TaMoS3Te (No. 44), neutral molybdenum-on-tellurium antisite defect (Mo_Te), 24-atom cell
functional: r²SCAN
remark: doubtful: the cell, or its vacuum, may be too small for this result
DOS within ~0.4 eV of EF: 0.267 states/eV per atom

Nb3Te4 (No. 176), bismuth replacing niobium (Bi_Nb), 1 in 12
functional: vdW-DF2
DOS within ~0.4 eV of EF: 0.489 states/eV per atom

CuFeS2 (I-42d)
functional: r²SCAN
remark: not the ground state; doubtful
DOS within ~0.4 eV of EF: 0.740 states/eV per atom

Y5Ge6 (No. 65)
functional: r2SCAN+D3(BJ)-ATM
DOS within ~0.4 eV of EF: 0.414 states/eV per atom

CuSn2SeS3 (No. 166)
functional: HSE12s
DOS within ~0.4 eV of EF: 0.316 states/eV per atom

La2MnAuN (No. 123), cobalt replacing manganese (Co_Mn), 16.7% Co
functional: GGA-PBEsol
remark: doubtful
DOS within ~0.4 eV of EF: 0.753 states/eV per atom
electron spin polarization in an energy window around EF: -0.93 %
total magnetic moment per cell: 0.546 Bohr magnetons
maximum local spin moment: 2.107 Bohr magnetons

YbCu4Al8 (No. 71), neutral copper-on-aluminum antisite defect (Cu_Al) (10-fold site), 26-atom cell
functional: r2SCAN+SOC
DOS within ~0.4 eV of EF: 0.772 states/eV per atom

IrNi6Cu (No. 123), cobalt replacing iridium (Co_Ir), 1 in 4
functional: GGA-PBEsol
DOS within ~0.4 eV of EF: 1.417 states/eV per atom
electron spin polarization in an energy window around EF: -32.37 %
total magnetic moment per cell: 14.62 Bohr magnetons
maximum local spin moment: 1.872 Bohr magnetons

La3Pd(110) (No. 63), 3.7 Å film
functional: r²SCAN
DOS within ~0.4 eV of EF: 1.974 states/eV per atom

Mg2Rh5GaB2 (No. 127)
functional: MS-PBEl
DOS within ~0.4 eV of EF: 0.263 states/eV per atom

YRuGa3 (No. 221)
functional: AM05
DOS within ~0.4 eV of EF: 0.430 states/eV per atom

W3VS5Se3 (No. 156)
functional: r²SCAN
DOS within ~0.4 eV of EF: 0.110 states/eV per atom
electron spin polarization in an energy window around EF: -38.90 %
maximum local spin moment: 0.963 Bohr magnetons